First-principles data

compound & case & functional & remark & segregation energy at the most stable site, relative to a substitutional site in bulk Cu (negative = favorable segregation) [eV] \\
\hline
Ru at the Σ11 (332)[1-10] symmetric tilt grain boundary in fcc Cu & one solute atom per 1.20 nm² & PBEsol & the same calculation in r2SCAN missed its lab check & -0.06 \\